Compound & Space group & Case & Theory & Remark & Result \\
\hline
L10 iron palladium & - & - & MACE-MPA-0 (machine-learned potential) & - & polycrystalline shear modulus in the Voigt-Reuss-Hill approximation 73.50 GPa; VRH Young's modulus 192.4 GPa; stiffness matrix element C11 292.5 GPa; stiffness matrix element C12 74.08 GPa; stiffness matrix element C13 135.3 GPa; stiffness matrix element C33 236.3 GPa \\
W2Mo3 & C2/m & +2% uniaxial strain along [001] & GGA-PBE & - & electronic DOS in a window of about ±0.2 eV centered on the Fermi energy 0.573 states/eV per atom; energy difference ΔE with respect to the unstrained lattice 5.516 meV per atom; uniaxial normal stress (compression negative) 5.415 GPa \\
WVSSe3 & - & sheet & RPBE+SOC & doubtful: it includes the strain energy of another functional's geometry & formation energy -0.56 eV per atom \\
CuPt-ordered In0.5Ga0.5Sb & R3m & - & PET-OMat-S (machine-learned potential) & - & lowest zone-center optical phonon frequency (negative if imaginary) 31.25 cm^-1 \\